First-principles data

Formula & Space group & Case & Method & Remark & Result \\
\hline
CaMgSn$_{2}$ & P4/mmm & cell parameters taken from CaZnSn$_{2}$ & optB88-vdW & - & density of states within about 0.2 eV of the Fermi energy 0.399 states/eV per atom \\
Y$_{3}$CdAlS$_{7}$ & P6$_{3}$ & (0001) in-plane biaxial strain of +1.5%, no out-of-plane cell relaxation & DFT-PBE & doubtful: it includes the strain energy of another functional's geometry & E$_{strain}$ -7.912 meV/atom \\
TiSi$_{3}$O$_{8}$ & P$\bar{4}$m2 & - & DFT-PBEsol & doubtful & CBM effective mass 3.24 m_0 \\
Ga$_{3}$AlB$_{2}$N$_{6}$ & Cm & - & PET-MAD-S 1.6 (machine-learned potential) & - & E$_{f}$ -0.78 eV atom⁻¹ \\